Calculated properties

Crystal & Space group & Method & Mean atomic volume [Å^3/atom] \\
\hline
CsMgAgTe2 & I-4m2 & LDA & 30.5 \\